Computed values

Task: estimate the ωB97X-D3(BJ) result for the gas-phase ligand exchange MoO2(acac)2 + Si2H6 → MoH(O)2(acac) + CH3C(O)CHC(CH3)OSiH2SiH3 (acac: acetylacetonate).
Answer: 298 K reaction entropy at 1 bar 42.3 J/(mol K) and ZPE correction to ΔH_rxn 2.8 kJ/mol

Q: What does r²SCAN give for an O atom (bonded to 2 Ga and 1 Zn; 2.76 Å from the defect) at interstitial H (charge -1; as a hydroxyl; nearest metals Ga at 2.3 Å, Ga at 2.4 Å, Ga at 3.0 Å, Ga at 3.0 Å and Ga at 3.1 Å) in reduced-density amorphous InGaZnO4 (ρ = 5.53 g cm⁻³) (remark: such values missed their lab check; a learned potential made the glass; metals trap two of the electrons, and in HSE06 such forms are almost never as stable as charge +1; includes a lasting rearrangement of the glass)?
A: The C_Q(¹⁷O) is 5.46 MHz and the η (EFG) is 0.65.

Q: What does DD-r2SCAN + one-dimensional multiphonon theory with HSE06 coupling give for a Mn_Si center in zinc-blende SiGe (space group F-43m, #216) (ordered compound, not a random alloy, M_tot(q = -1) = 4 μB, M_tot(q = -2) = 5 μB) (remark: other routes probably dominate; such values missed their lab check badly, and real capture can be far faster)?
A: The direct NMP electron capture cross section, 300 K, charge state -1 is 3.7e-21 cm².

Task: estimate the HSE06 result for wurtzite Al0.67Sc0.33N with Ca on 8.33% of the cation sites and Hf on 8.33% of the cation sites (stress-free, one quasi-random Al24Sc16Hf4Ca4N48 cell).
Answer: static relative permittivity ε_r normal to c at constant strain 9.92 and ε_33^S (static) 15.66